DFT results

crystal, case, method, remark, result
gaseous SO, name: sulfur monoxide, ωB97M-V//ωB97X-D3(BJ), not checked against measurements, vertical ionization energy 10.43 eV; first adiabatic ionization energy 10.29 eV; vertical EA 0.96 eV; vertical detachment energy (VDE) of the anion 1.29 eV
gaseous SiF(SH), name: fluoro(sulfanyl)silicon, PBE0-D3(BJ)//ωB97X-D3(BJ), not checked against measurements, vertical ionization energy 9.55 eV; first adiabatic ionization energy 9.26 eV; vertical EA 0.42 eV; adiabatic EA 0.73 eV; vertical detachment energy (VDE) of the anion 1.27 eV
gaseous TeH(OMe), name: hydrido(methoxo)tellurium, PBE0-D3(BJ)//ωB97X-D3(BJ), not checked against measurements, vertical ionization energy 8.58 eV; first adiabatic ionization energy 8.26 eV; adiabatic EA 0.83 eV; vertical detachment energy (VDE) of the anion 1.71 eV
gaseous AlMe(NH2)2, name: diamido(methyl)aluminium, CCSD(T)//ωB97X-D3(BJ), -, vertical ionization energy 9.37 eV
gaseous TaF5(PH3), name: pentafluoro(phosphine)tantalum, ωB97M-V//ωB97X-D3(BJ), not checked against measurements, vertical ionization energy 12.00 eV; adiabatic ionisation potential (AIP) for forming the cation as weakly bound fragments 9.84 eV; vertical EA 0.17 eV; adiabatic EA 0.90 eV; vertical detachment energy (VDE) of the anion 1.75 eV
gaseous ZnCl2(NH3), name: amminedichlorozinc, ωB97M-V//ωB97X-D3(BJ), not checked against measurements, vertical ionization energy 10.69 eV; first adiabatic ionization energy 9.91 eV; vertical EA 0.06 eV; adiabatic EA 0.45 eV; vertical detachment energy (VDE) of the anion 1.73 eV
gaseous GeF4(py), name: tetrafluoro(pyridine)germanium, r²SCAN-D4//ωB97X-D3(BJ), not checked against measurements, vertical ionization energy 10.60 eV; adiabatic ionisation potential (AIP) for forming the cation as weakly bound fragments 9.52 eV; vertical EA 0.67 eV; adiabatic EA 1.40 eV; vertical detachment energy (VDE) of the anion 1.94 eV
gaseous InMe(vinyl), name: methyl(vinyl)indium, B2GP-PLYP-D3(BJ)//ωB97X-D3(BJ), not checked against measurements, vertical ionization energy 6.91 eV; first adiabatic ionization energy 5.85 eV; vertical EA 0.91 eV; adiabatic EA 1.39 eV; vertical detachment energy (VDE) of the anion 1.67 eV
gaseous Sn(SiH3)2, name: bis(silyl)tin, PBE0-D3(BJ)//ωB97X-D3(BJ), not checked against measurements, vertical ionization energy 8.17 eV; IP_ad (cation rearranges during geometry optimization) 7.31 eV; vertical EA 1.76 eV; adiabatic EA 1.95 eV; vertical detachment energy (VDE) of the anion 2.04 eV
gaseous NiMe2, name: dimethylnickel, PBE0-D3(BJ)//ωB97X-D3(BJ), not checked against measurements; a ground state's spin is unsure, vertical ionization energy 8.57 eV; first adiabatic ionization energy 7.61 eV; adiabatic EA 1.47 eV
gaseous InMe(OSiH3), name: methyl(siloxo)indium, ωB97M-V//ωB97X-D3(BJ), not checked against measurements, vertical ionization energy 7.87 eV; first adiabatic ionization energy 6.73 eV; vertical EA 1.62 eV; adiabatic EA 2.05 eV; vertical detachment energy (VDE) of the anion 2.37 eV
gaseous Lu(OH)3, name: trihydroxolutetium, PBE0-D3(BJ)//ωB97X-D3(BJ), not checked against measurements, vertical ionization energy 9.88 eV; first adiabatic ionization energy 9.55 eV; vertical EA 0.28 eV; adiabatic EA 0.55 eV; vertical detachment energy (VDE) of the anion 0.73 eV
gaseous SnF(NH2)3, name: triamidofluorotin, CCSD(T)//ωB97X-D3(BJ), not checked against measurements, vertical ionization energy 10.23 eV; first adiabatic ionization energy 9.04 eV; adiabatic EA 0.48 eV; vertical detachment energy (VDE) of the anion 2.01 eV
gaseous Ni(C2H4)(CO), name: carbonyl(ethylene)nickel, r²SCAN-D4//ωB97X-D3(BJ), not checked against measurements; the double hybrid and the other functionals disagree, vertical ionization energy 7.83 eV; first adiabatic ionization energy 7.73 eV; adiabatic EA 0.59 eV; vertical detachment energy (VDE) of the anion 0.83 eV
gaseous MoOF3, name: trifluorooxomolybdenum, ωB97M-V//ωB97X-D3(BJ), not checked against measurements, vertical ionization energy 9.92 eV; first adiabatic ionization energy 9.24 eV; vertical EA 1.50 eV; adiabatic EA 2.38 eV; vertical detachment energy (VDE) of the anion 3.18 eV
gaseous TaOF3, name: trifluorooxotantalum, B2GP-PLYP-D3(BJ)//ωB97X-D3(BJ), not checked against measurements, vertical ionization energy 12.99 eV; first adiabatic ionization energy 12.06 eV; adiabatic EA 0.87 eV; vertical detachment energy (VDE) of the anion 2.19 eV
gaseous iPr, name: isopropyl radical, r²SCAN-D4//ωB97X-D3(BJ), not checked against measurements, vertical ionization energy 7.78 eV
gaseous Zr(SH)4, name: tetrakis(sulfanyl)zirconium, B2GP-PLYP-D3(BJ)//ωB97X-D3(BJ), not checked against measurements, vertical ionization energy 9.72 eV; first adiabatic ionization energy 9.03 eV; vertical EA 0.92 eV; adiabatic EA 1.51 eV; vertical detachment energy (VDE) of the anion 1.81 eV
gaseous TaCl5(CO), name: carbonylpentachlorotantalum, ωB97M-V//ωB97X-D3(BJ), not checked against measurements; far from the other functionals, vertical ionization energy 10.97 eV
gaseous SiMe3(NHMe), name: trimethyl(methylamino)silane, r²SCAN-D4//ωB97X-D3(BJ), not checked against measurements, vertical ionization energy 8.17 eV; first adiabatic ionization energy 7.74 eV
gaseous NbO(OMe)2, name: dimethoxooxoniobium, r²SCAN-D4//ωB97X-D3(BJ), not checked against measurements, vertical ionization energy 7.31 eV; first adiabatic ionization energy 7.00 eV; vertical EA 0.53 eV; adiabatic EA 0.68 eV; vertical detachment energy (VDE) of the anion 0.72 eV
gaseous YCl3(AsH3), name: (arsine)trichloroyttrium, CCSD(T)//ωB97X-D3(BJ), not checked against measurements, vertical ionization energy 11.15 eV; first adiabatic ionization energy 9.76 eV; vertical EA 0.37 eV; adiabatic EA 1.02 eV; vertical detachment energy (VDE) of the anion 1.42 eV
gaseous HCNH, name: iminomethyl radical, B2GP-PLYP-D3(BJ)//ωB97X-D3(BJ), not checked against measurements, vertical ionization energy 8.70 eV; vertical detachment energy (VDE) of the anion 0.72 eV
gaseous Al(OEt), name: ethoxoaluminium, PBE0-D3(BJ)//ωB97X-D3(BJ), not checked against measurements, vertical ionization energy 8.70 eV; first adiabatic ionization energy 8.57 eV
gaseous Fe(CO)2, name: dicarbonyliron, CCSD(T)//ωB97X-D3(BJ), not checked against measurements; a large triples correction; spin-contaminated, vertical ionization energy 6.75 eV
gaseous Ti(OMe)3(SMe), name: (methanethiolato)trimethoxotitanium, B2GP-PLYP-D3(BJ)//ωB97X-D3(BJ), not checked against measurements, vertical ionization energy 8.20 eV; first adiabatic ionization energy 7.66 eV; adiabatic EA 0.64 eV; vertical detachment energy (VDE) of the anion 1.26 eV
gaseous MnI(CO)2, name: dicarbonyliodomanganese, ωB97M-V//ωB97X-D3(BJ), not checked against measurements, vertical ionization energy 7.45 eV; first adiabatic ionization energy 6.92 eV
gaseous LaCl2I, name: dichloroiodolanthanum, B2GP-PLYP-D3(BJ)//ωB97X-D3(BJ), -, vertical ionization energy 9.65 eV
gaseous SiH(NHtBu)2, name: bis(tert-butylamido)hydridosilicon, r²SCAN-D4//ωB97X-D3(BJ), not checked against measurements, vertical ionization energy 6.59 eV; first adiabatic ionization energy 5.29 eV; vertical EA 0.10 eV; adiabatic EA 0.86 eV; vertical detachment energy (VDE) of the anion 1.46 eV
gaseous InH(OH)2, name: hydridodihydroxoindium, ωB97M-V//ωB97X-D3(BJ), not checked against measurements, vertical ionization energy 10.92 eV; IP_ad (cation rearranges during geometry optimization) 7.46 eV; adiabatic EA 0.83 eV; vertical detachment energy (VDE) of the anion 1.82 eV
gaseous Ir(allyl)(CO)3, name: (allyl)tricarbonyliridium, PBE0-D3(BJ)//ωB97X-D3(BJ), not checked against measurements, vertical ionization energy 8.20 eV; first adiabatic ionization energy 7.61 eV; AEA (anion rearranges) 0.81 eV; anion VDE (rearranged anion structure) 1.62 eV
gaseous Te(NH2)2, name: diamidotellurium, CCSD(T)//ωB97X-D3(BJ), not checked against measurements, vertical ionization energy 8.33 eV; first adiabatic ionization energy 7.81 eV; adiabatic EA 0.20 eV; vertical detachment energy (VDE) of the anion 1.36 eV